formula & symmetry & functional & transverse speed of sound in a polycrystal [km/s] & elastic Debye temperature [K] \\
\hline
SrCa₇N₄H₄ & R3m & PET-OMAD-S (machine-learned potential) & 3.911 & 510.3 \\
BaTeSe₂ & C2/c & r²SCAN & 1.319 & 134.7 \\
Au3Sn3Bi2Sb & P1 & MACE-MPA-0 (machine-learned potential) & 0.920 & 103.4 \\
Ta₃Nb₃S₈ & Pm & PET-MAD-S 1.6 (machine-learned potential) & 2.955 & 363.4 \\
Mg₂Hg₄S₂Te₃Se & P1 & PET-OMat-S+D3(BJ) (machine-learned potential) & 1.436 & 155.3 \\
HfNi5RuZn & Amm2 & MACE-MPA-0 (machine-learned potential) & 2.325 & 332.9 \\
HgMoNiIr & I4/mmm & r²SCAN & 2.153 & 291.2 \\
Hf2Zr10AlGaSb4 & Imm2 & PET-OMAD-S (machine-learned potential) & 2.412 & 289.4 \\
HfTiV₂O₈ & Pm & PET-OMat-S (machine-learned potential) & 2.635 & 338.9 \\
Pt3Ni2Au & P4/mmm & GGA-PBEsol & 2.018 & 281.5 \\
Pd₂Ni₃PtSi₄ & Amm2 & PET-OMat-S (machine-learned potential) & 2.390 & 342.6 \\
Ca4GeTeSe4 & I4/m & PET-OMAD-S (machine-learned potential) & 2.666 & 298.0 \\
Cd₂Hg₃S₂Se₃ & Cm & PET-MAD-S 1.6 (machine-learned potential) & 1.433 & 158.7 \\
La₃YSc₂O₆ & C2/m & MACE-MPA-0 (machine-learned potential) & 3.008 & 367.0 \\
Ru₇Co & P-6m2 & GGA-PBEsol & 4.015 & 564.4 \\
Cd₄FeOSe₄ & I-4 & GGA-PBEsol & 1.627 & 190.0 \\
Ba₂EuCu₆Al₃ & C2/m & PET-OMat-S (machine-learned potential) & 1.969 & 233.5 \\
MgZn₂InGaO₆ & Pm & MACE-MPA-0+D3(BJ) (machine-learned potential) & 2.818 & 411.3 \\
Ti₄CoNiAl₅ & Pm & r²SCAN & 4.252 & 565.5 \\